Simulation summary

| Formula | Space group | System | Theory | Surface energy [J/m2] |
|---|---|---|---|---|
| HfZr2N3 | No. 139 | (001) surface, 13.7 Å thick film | PBE | 1.48 |